DFT results

Hg (space group R-3m, no. 166), r2SCAN-optimized geometry by r2SCAN + Boltzmann transport with a constant relaxation time (remark: this method missed its lab check on Hall coefficients for a constant mean free path; the lattice has imaginary phonons at 295 K in one or more functionals) → ordinary Hall coefficient for B ∥ a and ω_cτ ≪ 1 at 295 K (R_H < 0 for electrons) -0.758 ×10⁻¹⁰ m³/C, R_H (ordinary, B → 0, B ∥ c, T = 295 K, negative if electron-like) -0.609 ×10⁻¹⁰ m³/C, ordinary R_H at 295 K (low-field limit, directional average, negative if electron-like) -0.709 ×10⁻¹⁰ m³/C
Ti2Ni-type CoHf2, r2SCAN-optimized geometry by r2SCAN + Boltzmann transport with a constant mean free path (remark: this method missed its lab check; the bands' parts of the mean Hall coefficient nearly cancel, so unequal scattering could change even its sign) → ordinary R_H at 295 K (low-field limit, negative if electron-like) -1.76 ×10⁻¹⁰ m³/C